Relaxed structures from a DFT study of these cases:
- Al on Ga's site with added H near the interface of amorphous SiO2 on β-Ga2O3(-201)
- Al on Ga's site near the interface of amorphous SiO2 on β-Ga2O3(-201)

They can include metastable forms and reference structures, such as a clean host or a free molecule. Learned potentials proposed many of the starting structures, and made any amorphous part.

A periodic cell (Ga60HO156Si33, charge -1), relaxed in r2SCAN:
250
Lattice="10.5862 0 0 0.3246 10.5813 0 0 0 27.0751" pbc="T T T"
Ga 4.088 6.867 0.311
Ga 7.986 0.623 0.383
Ga 10.261 2.913 0.661
Ga 1.756 4.787 0.697
O 9.782 1.127 0.825
O 3.51 5.187 0.827
O 5.818 7.206 0.887
O 8.037 9.42 0.883
O 8.957 6.565 1.045
O 1.432 3.045 1.105
O 2.066 0.346 1.213
Ga 6.365 8.87 1.337
O 10.754 8.909 1.252
O 6.931 1.673 1.41
O 6.285 4.498 1.449
O 3.019 8.03 1.371
O 4.109 2.405 1.482
O 5.122 10.143 1.519
O 9.057 3.896 1.557
O 0.815 6.016 1.659
Ga 4.551 4.115 2.225
Ga 0.151 0.097 2.28
Ga 7.436 3.271 2.315
Ga 6.577 6.129 2.317
Ga 9.029 8.477 2.263
Ga 5.309 1.239 2.355
Ga 2.469 2.123 2.418
Ga 1.47 7.565 2.44
Ga 3.519 9.63 2.428
Ga 9.686 5.488 2.545
O 7.199 8.015 2.963
O 9.516 10.076 3.239
O 0.782 1.554 3.297
O 1.701 9.339 3.317
O 2.971 3.706 3.404
O 7.942 5.325 3.436
O 5.067 5.704 3.366
O 10.039 7.306 3.406
O 3.482 0.768 3.464
O 5.777 2.898 3.461
O 6.368 0.106 3.621
O 8.539 2.298 3.635
O 0.145 4.387 3.701
O 4.542 8.547 3.658
O 2.332 6.533 3.758
Ga 8.034 0.627 4.163
Ga 10.226 2.704 4.218
Ga 1.838 4.838 4.266
Ga 4.045 6.887 4.278
Ga 6.197 9.053 4.265
Ga 1.519 9.457 5.226
Ga 3.399 0.96 5.318
Ga 5.579 3.108 5.275
Ga 7.752 5.263 5.291
Ga 9.929 7.342 5.293
O 9.462 5.652 5.841
O 1.043 7.779 5.793
O 3.199 9.859 5.834
O 0.031 0.117 5.928
O 5.09 1.426 5.864
O 7.272 3.586 5.853
O 8.697 8.54 5.94
O 7.894 0.759 6.025
O 6.527 6.455 5.952
O 2.241 2.184 6.064
O 10.082 2.855 6.077
O 4.409 4.285 6.066
O 1.649 4.955 6.12
O 3.823 7.048 6.108
O 5.983 9.174 6.072
Ga 9.381 10.072 6.997
Ga 6.072 0.393 7.145
Ga 0.68 1.596 7.066
Ga 8.292 2.485 7.057
Ga 2.866 3.708 7.123
Ga 5.031 5.819 7.092
Ga 2.022 6.713 7.127
Ga 7.18 7.94 7.083
Ga 4.224 8.813 7.108
Ga 10.47 4.62 7.16
O 7.582 9.734 8.017
O 9.493 1.24 8.073
O 6.763 1.919 8.143
O 3.247 5.436 8.126
O 0.441 6.196 8.129
O 5.439 7.556 8.091
O 2.699 8.22 8.115
O 10.528 8.999 8.056
O 4.819 10.381 8.085
O 1.089 3.357 8.168
O 8.938 3.942 8.185
O 8.208 6.73 8.152
O 1.692 0.534 8.303
O 6.07 4.736 8.303
O 3.904 2.638 8.361
Ga 1.528 9.426 8.842
Ga 7.752 5.144 8.914
Ga 9.797 7.448 8.873
Ga 3.367 0.969 8.956
Ga 5.582 3.084 8.955
H 8.799 8.571 9.48
Ga 9.363 1.408 9.906
Ga 7.598 9.658 9.941
Ga 3.153 5.491 9.985
Ga 5.235 7.636 9.958
Ga 0.981 3.403 10.052
O 4.842 5.92 10.49
O 6.889 8.029 10.544
O 0.441 1.751 10.595
O 2.662 3.846 10.624
O 9.173 10.424 10.618
O 4.145 8.894 10.652
O 1.312 9.393 10.674
O 6.049 0.247 10.764
O 3.171 1.122 10.774
O 5.622 3.199 10.814
O 7.668 5.175 10.791
O 2.07 6.729 10.787
O 9.878 7.182 10.768
O 10.385 4.505 10.975
O 8.316 2.336 11.254
Ga 8.015 6.991 11.615
Ga 10.253 9.159 11.623
Ga 0.538 6.122 11.691
Ga 5.781 4.881 11.827
Ga 2.688 8.34 11.753
Ga 1.522 0.677 11.921
Ga 6.46 1.737 11.876
Ga 4.708 10.387 11.89
Ga 3.597 2.753 12.001
Ga 8.78 4.12 12.026
O 8.685 8.612 12.465
O 10.457 0.131 12.715
O 4.817 1.524 12.738
O 6.404 6.407 12.701
O 2.977 9.976 12.677
Ga 9.156 1.359 12.84
O 0.759 7.854 12.845
O 1.981 2.278 12.939
O 4.233 4.365 12.853
O 1.445 5.125 13.04
O 8.983 5.906 12.986
O 3.678 7.255 13.007
O 7.009 3.704 13.186
O 5.711 9.345 13.18
O 7.512 0.725 13.319
O 9.712 3.042 13.359
Ga 7.494 9.495 13.503
Ga 3.132 5.645 13.566
Ga 0.864 3.492 13.733
Ga 5.412 7.608 13.715
Si 8.419 6.562 14.436
Si 0.584 7.867 14.469
O 7.404 7.85 14.542
Si 7.008 3.868 14.832
O 9.795 7.217 15.048
O 0.903 9.358 14.976
O 1.682 6.844 15.081
O 7.808 5.251 15.214
O 4.838 7.233 15.407
O 7.669 2.543 15.526
O 5.515 3.953 15.513
O 0.766 4.151 15.454
O 9.248 0.351 15.635
O 3.16 5.13 15.655
Si 1.52 5.469 15.943
Si 0.488 10.429 16.095
O 1.135 1.145 16.288
Si 8.102 1.252 16.379
O 3.25 2.763 16.444
Si 4.191 4.073 16.406
Si 4.849 8.033 16.759
O 3.902 9.377 16.846
O 6.839 0.359 16.89
O 6.371 8.482 17.167
Si 2.102 2.001 17.293
O 0.961 5.905 17.376
O 0.522 9.563 17.453
O 8.893 1.701 17.713
O 4.486 4.559 17.936
O 4.235 7.139 17.989
Si 6.742 9.805 18.002
O 2.972 1.042 18.239
O 8.081 4.135 18.17
O 1.277 2.957 18.321
Si 3.8 10.108 18.3
Si 10.757 6.262 18.74
O 9.134 6.423 18.676
Si 4.862 5.902 18.797
O 6.464 6.127 18.801
O 5.356 10.151 18.834
Si 8.428 2.717 18.853
Si 1.004 9.197 18.947
O 7.993 9.545 19.015
Si 7.892 5.463 19.08
O 2.596 9.411 19.163
O 0.74 7.649 19.294
O 7.052 2.201 19.555
Si 0.597 3.445 19.719
O 0.511 5.057 19.748
O 9.691 2.827 19.854
O 10.566 10.091 19.851
O 4.296 5.895 20.316
Si 9.008 9.807 20.259
O 7.894 4.983 20.628
O 8.123 0.473 21.099
Si 6.946 1.561 21.05
O 1.386 3.053 21.051
O 5.504 0.872 21.299
O 9.083 8.568 21.305
O 3.313 10.292 21.716
Si 4.385 5.595 21.923
Si 7.298 4.365 22.007
O 3.548 2.312 22.135
O 7.328 2.745 22.077
Si 4.133 0.826 22.159
O 5.731 4.728 22.152
Si 2.333 3.342 22.323
O 3.022 4.803 22.325
O 0.871 8.805 22.531
Si 9.807 8.678 22.761
Si 2.155 9.79 22.807
O 4.507 6.881 22.904
O 8.263 4.939 23.158
O 1.185 0.603 23.276
O 9.266 10.034 23.486
O 9.3 7.37 23.572
O 4.518 0.544 23.702
O 1.479 3.103 23.705
O 3.052 9.196 24.008
Si 8.259 6.234 24.131
O 6.717 6.641 24.249
Si 0.931 1.73 24.385
Si 5.209 7.195 24.369
O 5.528 8.781 24.6
Si 4.391 9.899 24.637
O 9.938 1.615 24.735
Si 8.994 0.265 24.887
O 8.713 5.808 25.602
O 4.266 6.715 25.573
O 7.679 0.757 25.654
O 1.697 1.429 25.792
O 9.913 9.705 25.89
O 4.08 10.449 26.126
O 10.807 7.243 26.287
O 1.787 9.39 26.309
Si 2.258 0.17 26.667
O 10.709 4.646 26.699
Si 0.359 8.791 26.684
Si 9.785 6.052 26.769

A periodic cell (Ga60HO156Si33, charge -1), relaxed in r2SCAN:
250
Lattice="10.5862 0 0 0.3246 10.5813 0 0 0 27.0751" pbc="T T T"
Ga 4.098 6.865 0.314
Ga 7.991 0.613 0.381
Ga 10.265 2.906 0.656
Ga 1.764 4.781 0.695
O 9.786 1.121 0.821
O 3.52 5.183 0.825
O 5.826 7.199 0.898
O 8.043 9.412 0.886
O 8.965 6.554 1.045
O 1.438 3.038 1.096
O 2.068 0.337 1.21
Ga 6.372 8.863 1.35
O 10.76 8.901 1.252
O 6.936 1.668 1.405
O 3.029 8.025 1.376
O 4.12 2.4 1.469
O 6.296 4.497 1.457
O 5.126 10.136 1.51
O 9.068 3.886 1.567
O 0.829 6.009 1.662
Ga 4.561 4.109 2.221
Ga 0.161 0.088 2.277
Ga 5.313 1.231 2.346
Ga 7.442 3.26 2.316
Ga 6.585 6.125 2.332
Ga 9.037 8.474 2.264
Ga 2.479 2.114 2.404
Ga 1.482 7.558 2.442
Ga 3.531 9.623 2.432
Ga 9.696 5.484 2.542
O 7.212 8.009 2.972
O 9.526 10.071 3.24
O 0.79 1.547 3.288
O 1.713 9.328 3.323
O 2.98 3.704 3.381
O 7.957 5.327 3.447
O 5.08 5.697 3.386
O 10.053 7.303 3.404
O 3.489 0.763 3.452
O 5.783 2.889 3.457
O 6.371 0.097 3.609
O 8.544 2.285 3.634
O 0.152 4.394 3.707
O 4.567 8.534 3.651
O 2.341 6.534 3.771
Ga 8.034 0.616 4.16
Ga 10.237 2.702 4.197
Ga 1.855 4.828 4.26
Ga 4.054 6.887 4.289
Ga 6.211 9.051 4.28
Ga 1.554 9.431 5.237
Ga 3.4 0.959 5.308
Ga 5.587 3.099 5.272
Ga 7.772 5.252 5.3
Ga 9.932 7.35 5.284
O 7.286 3.569 5.841
O 1.04 7.768 5.819
O 3.252 9.832 5.793
O 5.087 1.42 5.859
O 9.468 5.673 5.872
O 8.688 8.537 5.928
O 0.049 0.06 5.964
O 7.867 0.72 6.02
O 2.247 2.211 6.003
O 6.566 6.444 6.003
O 10.109 2.849 6.051
O 4.431 4.287 6.065
O 1.679 4.94 6.111
O 3.837 7.056 6.122
O 6.011 9.182 6.09
Ga 0.711 1.581 7.049
Ga 9.382 10.056 7.003
Ga 6.102 0.375 7.109
Ga 8.283 2.495 7.08
Ga 2.893 3.69 7.115
Ga 10.509 4.561 7.103
Ga 5.043 5.818 7.106
Ga 2.068 6.714 7.125
Ga 7.193 7.946 7.099
Ga 4.199 8.839 7.163
O 9.456 1.273 7.998
O 1.873 0.493 8.105
O 6.75 1.904 8.13
O 8.944 3.995 8.133
O 3.277 5.435 8.126
O 0.536 6.078 8.137
O 5.438 7.565 8.101
O 2.628 8.271 8.118
O 10.387 8.89 8.134
O 7.631 9.692 8.074
O 4.9 10.362 8.135
O 1.1 3.311 8.169
O 6.101 4.74 8.301
O 8.234 6.829 8.278
O 3.928 2.644 8.364
Ga 9.93 7.278 8.829
Ga 7.773 5.165 8.911
Ga 1.429 9.516 8.881
Ga 3.416 0.968 8.972
Ga 5.604 3.087 8.963
H 0.167 0.139 9.436
Ga 9.599 1.124 9.863
Ga 7.399 9.83 9.939
Ga 0.958 3.463 10.048
Ga 3.163 5.499 9.986
Ga 5.295 7.655 9.97
O 7.013 8.091 10.419
O 4.855 5.95 10.474
O 2.657 3.857 10.622
O 9.054 10.246 10.56
O 9.819 7.305 10.682
O 4.223 8.903 10.702
O 5.934 0.379 10.781
O 3.13 1.134 10.784
O 0.39 1.931 10.826
O 5.611 3.241 10.816
O 7.664 5.195 10.783
O 2.069 6.704 10.805
O 1.365 9.256 10.756
O 10.352 4.624 10.904
O 8.311 2.284 11.25
Ga 8.001 7.027 11.618
Ga 10.246 9.134 11.627
Ga 0.509 6.178 11.7
Ga 2.732 8.35 11.744
Ga 5.769 4.908 11.82
Ga 6.46 1.831 11.937
Ga 8.796 4.097 11.95
Ga 1.525 0.714 11.983
Ga 3.571 2.792 12.02
Ga 4.689 10.446 11.952
O 8.7 8.585 12.538
O 6.381 6.474 12.635
O 10.418 0.132 12.663
O 2.983 9.999 12.714
Ga 9.143 1.395 12.793
O 4.798 1.584 12.774
O 4.216 4.415 12.848
O 0.685 7.797 12.862
O 2.004 2.288 13.024
O 1.417 5.125 13.034
O 8.963 5.913 12.96
O 3.662 7.281 13.028
O 6.955 3.687 13.172
O 5.728 9.37 13.188
O 7.515 0.728 13.329
O 9.692 3.078 13.346
Ga 7.51 9.504 13.539
Ga 3.093 5.671 13.568
Ga 0.843 3.504 13.749
Ga 5.405 7.634 13.727
Si 8.395 6.547 14.424
Si 0.535 7.835 14.483
O 7.373 7.831 14.556
Si 6.971 3.845 14.82
O 0.847 9.34 14.955
O 1.658 6.835 15.09
O 9.761 7.173 15.081
O 7.767 5.232 15.179
O 4.817 7.226 15.407
O 7.644 2.529 15.517
O 5.484 3.929 15.514
O 0.737 4.151 15.474
O 9.212 0.322 15.649
O 3.137 5.124 15.667
Si 1.502 5.462 15.96
Si 0.455 10.402 16.094
O 1.099 1.122 16.291
Si 8.072 1.24 16.377
O 3.214 2.751 16.445
Si 4.163 4.056 16.409
Si 4.825 8.02 16.763
O 3.877 9.363 16.849
O 6.805 0.354 16.893
O 6.345 8.473 17.172
Si 2.068 1.985 17.291
O 0.951 5.907 17.393
O 0.511 9.522 17.443
O 8.865 1.695 17.708
O 4.467 4.54 17.938
O 4.21 7.12 17.988
Si 6.713 9.799 18.005
O 2.938 1.027 18.238
O 8.06 4.128 18.17
O 1.245 2.941 18.322
Si 3.773 10.096 18.302
O 9.113 6.416 18.679
Si 4.841 5.886 18.796
O 6.443 6.117 18.798
Si 10.735 6.254 18.752
O 5.328 10.144 18.837
Si 8.403 2.709 18.851
Si 0.983 9.18 18.947
O 7.966 9.541 19.017
Si 7.871 5.456 19.08
O 2.573 9.394 19.166
O 0.715 7.637 19.317
O 7.028 2.193 19.555
Si 0.57 3.431 19.721
O 0.482 5.043 19.754
O 10.543 10.088 19.835
O 9.664 2.814 19.856
O 4.28 5.88 20.317
Si 8.99 9.802 20.255
O 7.873 4.976 20.628
O 8.111 0.468 21.099
Si 6.931 1.553 21.051
O 1.359 3.042 21.055
O 5.494 0.857 21.3
O 9.07 8.562 21.301
O 3.303 10.28 21.709
Si 4.371 5.583 21.923
Si 7.283 4.355 22.009
O 3.533 2.306 22.111
O 7.314 2.736 22.079
Si 4.118 0.82 22.151
O 5.715 4.716 22.158
Si 2.318 3.332 22.317
O 3.005 4.794 22.324
O 0.862 8.795 22.523
Si 9.798 8.669 22.755
Si 2.145 9.78 22.801
O 4.496 6.87 22.904
O 8.251 4.929 23.157
O 1.174 0.592 23.269
O 9.26 10.023 23.484
O 9.295 7.358 23.565
O 4.493 0.55 23.699
O 1.476 3.09 23.706
O 3.042 9.188 24.004
Si 8.254 6.226 24.127
O 6.713 6.637 24.246
Si 0.926 1.717 24.383
Si 5.206 7.194 24.362
O 5.525 8.783 24.573
Si 4.382 9.894 24.628
O 9.934 1.605 24.735
Si 8.992 0.254 24.886
O 8.71 5.801 25.598
O 4.27 6.724 25.575
O 7.677 0.742 25.654
O 1.695 1.412 25.787
O 9.917 9.696 25.888
O 4.08 10.435 26.121
O 10.806 7.234 26.284
O 1.791 9.374 26.31
Si 2.259 0.156 26.664
O 10.71 4.64 26.7
Si 0.361 8.781 26.683
Si 9.784 6.043 26.764

A periodic cell (Ga60HO156Si33, charge +1), relaxed in r2SCAN:
250
Lattice="10.5862 0 0 0.3246 10.5813 0 0 0 27.0751" pbc="T T T"
Ga 4.103 6.845 0.283
Ga 8.003 0.601 0.361
Ga 10.268 2.894 0.619
Ga 1.757 4.777 0.676
O 9.787 1.113 0.845
O 3.509 5.179 0.839
O 5.828 7.184 0.889
O 8.059 9.404 0.897
O 1.425 3.043 1.119
O 8.973 6.546 1.053
O 2.071 0.336 1.22
Ga 6.384 8.847 1.299
O 10.767 8.889 1.269
O 6.954 1.642 1.415
O 6.295 4.484 1.438
O 3.053 8.005 1.391
O 4.118 2.387 1.465
O 5.147 10.117 1.531
O 9.082 3.86 1.57
O 0.843 5.982 1.705
Ga 4.556 4.1 2.191
Ga 0.155 0.084 2.273
Ga 5.323 1.226 2.326
Ga 7.449 3.249 2.288
Ga 6.585 6.111 2.307
Ga 9.042 8.458 2.265
Ga 2.475 2.101 2.389
Ga 1.496 7.552 2.424
Ga 3.531 9.617 2.41
Ga 9.704 5.462 2.527
O 7.203 8.004 2.976
O 0.796 1.522 3.321
O 1.712 9.314 3.328
O 9.531 10.052 3.277
O 3.48 0.749 3.445
O 5.786 2.89 3.436
O 2.986 3.678 3.404
O 7.955 5.301 3.422
O 5.08 5.684 3.373
O 10.024 7.287 3.432
O 6.36 0.124 3.659
O 8.533 2.291 3.668
O 4.537 8.556 3.705
O 10.714 4.39 3.75
O 2.318 6.548 3.807
Ga 8.04 0.614 4.163
Ga 10.237 2.684 4.196
Ga 1.849 4.822 4.233
Ga 6.204 9.057 4.243
Ga 4.052 6.875 4.259
Ga 5.567 3.103 5.23
Ga 7.782 5.176 5.249
Ga 1.548 9.415 5.212
Ga 3.362 0.949 5.275
Ga 9.931 7.315 5.291
O 5.049 1.431 5.826
O 3.218 9.842 5.846
O 7.261 3.533 5.858
O 9.435 5.653 5.902
O 1.013 7.783 5.872
O 0.069 0.048 6.006
O 6.546 6.353 5.953
O 7.883 0.688 6.064
O 2.235 2.154 6.079
O 10.083 2.814 6.077
O 4.411 4.255 6.07
O 1.669 4.923 6.105
O 3.849 7.038 6.11
O 8.72 8.499 6.076
O 6.094 9.166 6.106
Ga 6.009 0.376 7.021
Ga 7.178 7.777 6.998
Ga 9.448 10.048 7.015
Ga 0.7 1.573 7.099
Ga 8.309 2.476 7.056
Ga 2.881 3.667 7.123
Ga 10.503 4.553 7.11
Ga 5.02 5.764 7.096
Ga 2.071 6.668 7.086
Ga 4.214 8.795 7.12
O 9.504 1.242 8.103
O 6.761 1.883 8.139
O 3.273 5.417 8.121
O 0.523 6.091 8.13
O 5.478 7.554 8.058
O 2.686 8.194 8.125
O 4.842 10.361 8.082
O 1.105 3.323 8.165
O 8.943 3.959 8.167
O 1.702 0.491 8.333
O 6.097 4.721 8.312
O 8.233 6.831 8.279
O 10.412 8.966 8.26
O 7.672 9.995 8.313
O 3.926 2.608 8.371
H 7.441 0.388 8.495
Ga 9.931 7.292 8.837
Ga 7.772 5.153 8.917
Ga 1.518 9.394 8.876
Ga 3.381 0.944 8.986
Ga 5.593 3.072 8.985
Ga 5.278 7.684 9.922
Ga 9.407 1.371 9.962
Ga 0.983 3.444 10.045
Ga 3.137 5.543 9.981
Ga 7.521 9.75 10.31
O 7.019 8.019 10.358
O 9.261 10.264 10.428
O 4.838 5.984 10.45
O 0.471 1.784 10.599
O 2.663 3.89 10.613
O 9.826 7.312 10.691
O 4.231 8.946 10.67
O 1.354 9.426 10.712
O 3.192 1.154 10.804
O 5.626 3.246 10.839
O 7.674 5.19 10.791
O 2.036 6.791 10.756
O 6.023 0.385 10.918
O 10.373 4.584 10.926
O 8.349 2.29 11.285
Ga 7.986 7.011 11.628
Ga 0.513 6.188 11.694
Ga 2.743 8.386 11.719
Ga 10.27 9.173 11.656
Ga 5.736 4.943 11.801
Ga 1.523 0.714 11.932
Ga 3.563 2.828 12.033
Ga 8.799 4.127 11.986
Ga 4.692 10.488 12.001
Ga 6.443 1.895 12.062
O 8.554 8.74 12.345
O 6.38 6.481 12.636
O 10.42 0.174 12.682
O 2.971 10.007 12.7
O 4.767 1.622 12.836
O 4.211 4.451 12.845
O 0.661 7.864 12.845
O 1.953 2.321 12.942
Ga 9.159 1.409 12.985
O 1.443 5.164 13.006
O 8.988 5.965 12.957
O 3.664 7.295 12.981
O 6.99 3.671 13.176
O 5.721 9.389 13.213
O 7.509 0.756 13.391
O 9.711 3.116 13.363
Ga 3.104 5.712 13.628
Ga 7.495 9.527 13.613
Ga 5.386 7.647 13.708
Ga 0.869 3.554 13.755
Si 8.442 6.563 14.45
Si 0.578 7.879 14.486
O 7.438 7.856 14.528
Si 6.994 3.857 14.842
O 1.702 6.853 15.044
O 0.888 9.376 14.955
O 9.809 7.203 15.077
O 7.803 5.247 15.167
O 4.841 7.232 15.383
O 7.674 2.547 15.523
O 5.504 3.96 15.498
O 0.751 4.205 15.46
O 9.264 0.385 15.603
O 3.162 5.152 15.656
Si 1.528 5.501 15.969
Si 0.494 10.44 16.103
O 1.144 1.149 16.288
Si 8.11 1.256 16.39
O 3.231 2.781 16.414
Si 4.187 4.076 16.412
Si 4.855 8.027 16.752
O 3.907 9.368 16.828
O 6.857 0.337 16.864
O 6.383 8.474 17.132
Si 2.115 2.005 17.297
O 0.972 5.969 17.38
O 0.512 9.552 17.44
O 8.907 1.704 17.709
O 4.487 4.554 17.933
O 4.24 7.123 17.966
Si 6.755 9.787 17.991
O 3.016 1.05 18.212
O 8.092 4.135 18.161
O 1.291 2.957 18.322
Si 3.812 10.106 18.284
O 9.138 6.424 18.676
Si 4.867 5.9 18.8
O 6.469 6.123 18.786
Si 10.759 6.281 18.762
O 5.368 10.129 18.814
Si 8.439 2.722 18.857
Si 0.999 9.211 18.949
O 8.006 9.534 18.998
Si 7.896 5.461 19.079
O 2.592 9.431 19.139
O 0.737 7.668 19.315
O 7.062 2.194 19.541
Si 0.611 3.447 19.725
O 0.531 5.06 19.738
O 10.56 10.113 19.838
O 9.704 2.831 19.852
O 4.295 5.9 20.312
Si 9.008 9.805 20.257
O 7.894 4.974 20.621
Si 6.935 1.557 21.04
O 8.103 0.459 21.099
O 1.397 3.054 21.056
O 5.486 0.881 21.27
O 9.099 8.562 21.295
O 3.309 10.295 21.72
Si 4.384 5.599 21.922
Si 7.294 4.358 22.002
O 7.319 2.74 22.067
O 5.731 4.736 22.149
Si 4.135 0.826 22.159
O 3.546 2.31 22.172
Si 2.336 3.346 22.335
O 3.023 4.808 22.329
O 0.882 8.797 22.53
Si 9.821 8.665 22.751
Si 2.159 9.789 22.812
O 4.505 6.89 22.901
O 8.264 4.929 23.152
O 1.177 0.594 23.294
O 9.28 10.018 23.487
O 9.312 7.359 23.568
O 4.554 0.52 23.691
O 1.471 3.106 23.715
O 3.056 9.203 24.02
Si 8.259 6.23 24.111
O 6.721 6.645 24.238
Si 0.921 1.733 24.385
Si 5.211 7.186 24.363
Si 4.401 9.9 24.64
O 9.928 1.618 24.748
O 5.52 8.764 24.655
Si 8.998 0.256 24.877
O 7.676 0.732 25.649
O 8.703 5.807 25.594
O 4.269 6.672 25.563
O 1.667 1.43 25.812
O 9.926 9.713 25.908
O 4.083 10.472 26.127
O 0.229 7.233 26.305
O 1.806 9.37 26.336
Si 2.258 0.17 26.659
O 10.707 4.644 26.704
Si 9.775 6.047 26.748
Si 0.368 8.785 26.685
